{"formula": "gaseous tricarbonyl(2,3-dimethylbutadiene)ruthenium (Ru(dmbd)(CO)3)", "case": "C atom (bonded to O and Ru; one of 3 alike), isolated, in vacuum", "xc": "r2SCAN+rVV10", "interatomic distance between bonded C and O atoms [Å]": 1.15, "interatomic distance between bonded C and Ru atoms [Å]": 1.91}
{"formula": "amorphous InGaZnO4 (cooled at 270 K/ps)", "case": "O atom (bonded to 3 In at 2.00 to 2.10 Å), defect-free, quenched sample 3", "xc": "r2SCAN", "remark": "such values missed their lab check; a learned potential made the glass", "¹⁷O quadrupolar coupling constant C_Q [MHz]": 6.13, "asymmetry parameter η of the electric field gradient tensor": 0.45}
{"formula": "Y in place of Zr paired with a vacancy of O at the 180° domain wall on (010) in polar orthorhombic (Pca21) ZrO2", "case": "with the tetragonal pattern kept and the polar layers in register, charge +1, defect at (0, 0, 0) and (0.25, -0.25, -0.25) of the non-polar parent's cell, 3-fold O site, one defect per 54 Å² of wall, wall moving with oxygen staying in its cation tetrahedron", "xc": "r2SCAN+rVV10", "remark": "not checked against measurements", "domain-wall propagation barrier in the absence of the defect, at equal wall area [eV]": 0.096}
{"formula": "a-InGaZnO (In:Ga:Zn = 1:1:2) with one O atom replaced by F", "case": "O site, original bond lengths 1.90 Å (Ga), 2.08 Å (Zn), 2.09 Å (In), 2.25 Å (Zn)", "xc": "r2SCAN", "remark": "a learned potential made the glass; not checked against measurements; one site in one model; includes a lasting rearrangement of the glass", "ΔE_rxn of O vacancy filling (½F₂ reference, charge 0 → +1, EF = EC, negative when favored) [eV]": -3.93, "ΔE_rxn of O vacancy filling (½F₂ reference, charge +2 → +1, EF = EC, negative when favored) [eV]": -3.70}
{"formula": "monoclinic HfO₂", "case": "palladium dopant on a hafnium site (Pd_Hf), M_tot = 0 μ_B at q = 0, M_tot = 1 μ_B at q = -1", "xc": "HISS", "remark": "from an extrapolated curve; such barriers missed their lab check, and real ones can be far lower", "classical barrier for electron capture at charge state 0 (configuration-coordinate diagram) [eV]": 1.30}
{"formula": "clean (0001) surface of ruthenium in comparison with amorphous SiO₂ bearing 4.1 OH per square nanometer", "case": "initial uptake of tricarbonyl(1,3-cyclohexadiene)ruthenium after the inhibitor aniline (100 Pa; a full layer wherever it stays), precursor partial pressure 10 Pa", "xc": "transition-state theory on rev-vdW-DF2//r2SCAN+rVV10 (no better than guessing on published processes)", "remark": "this method missed its lab check on sticking probabilities; first steps on ideal surfaces, not a film's selectivity; one patch of a glass that a learned potential made; the limits are for a further step that takes 1 s or no time; the slab has a lower form; this approach missed its lab check on selectivity; uptake on Ru(0001) is rough; uptake on SiO2 may be too low", "lower limit of log_10[R_uptake(Ru(0001))/R_uptake(SiO₂)] at 150 °C": 5.1, "lower limit of log_10[R_uptake(Ru(0001))/R_uptake(SiO₂)] at 250 °C": 5.2, "lower limit of log_10[R_uptake(Ru(0001))/R_uptake(SiO₂)] at 350 °C": 5.3, "upper bound on log10 of the uptake-rate ratio, Ru(0001) to SiO₂, at 150 °C": 14.5, "upper bound on log10 of the uptake-rate ratio, Ru(0001) to SiO₂, at 250 °C": 14.6, "upper bound on log10 of the uptake-rate ratio, Ru(0001) to SiO₂, at 350 °C": 12.9}
{"formula": "a-GaZnO (Ga:Zn = 1:2)", "case": "Zn atom (bonded to 4 O; 2.33 Å from the defect) at interstitial H (charge +1; as a hydroxyl; nearest metals Zn at 2.3 Å, Ga at 2.4 Å, Ga at 2.8 Å, Zn at 3.0 Å and Zn at 3.1 Å)", "xc": "LAK on r2SCAN geometries", "remark": "such values missed their lab check; a learned potential made the glass; includes a lasting rearrangement of the glass", "⁶⁷Zn C_Q [MHz]": 22.9}
{"formula": "CH₂NH adsorbed on the N/Ti termination of TiN(100)", "xc": "rev-vdW-DF2", "remark": "this method missed its lab check", "E_ads (negative if bound) [eV]": -1.04, "formation energy relative to CH₄(g), NH₃(g) and H₂(g) [eV]": 1.37}